Simulation summary

Calculations on the point defect Mn_Si in diamond cubic Si (charge +1, 2 unpaired electrons, no free-carrier scattering, 1e20 defects/cm³) with HSE06 (partly with r²SCAN force constants) + T-matrix and Boltzmann transport (remark: the same calculation in r2SCAN missed its lab check on dopants that give free carriers; leaves out scattering by the defect's spin or reorientation; from a small supercell, whose images affect the defect strongly) yield a mean phonon-defect scattering rate from the force-constant change alone (1 THz) of 0.25 ns⁻¹, a mean phonon-defect scattering rate from the force-constant change alone (1.5 THz) of 1.5 ns⁻¹, a mean phonon-defect scattering rate from the force-constant change alone (2 THz) of 6.1 ns⁻¹, a mean phonon-defect scattering rate from the force-constant change alone (3 THz) of 250 ns⁻¹, a mean phonon-defect scattering rate from the force-constant change alone (4 THz) of 130 ns⁻¹ and a mean phonon-defect scattering rate from the force-constant change alone (6 THz) of 110 ns⁻¹.